First-principles data

According to DFT (PBEsol), MnFeCoNi (100) [I-4m2] (5.2 Å slab) has an electronic DOS in a window of about ±0.2 eV centered on the Fermi energy of 1.401 states/eV per atom, a spin polarization ratio near the Fermi energy of -46.67 % and a maximum site-projected spin moment of 3.648 μ_B.
According to DFT-LDA, La2YNi2B2N3 (100) [I4/mmm] (3.6 Å slab) (remark: doubtful) has an electronic DOS in a window of about ±0.2 eV centered on the Fermi energy of 0.501 states/eV per atom.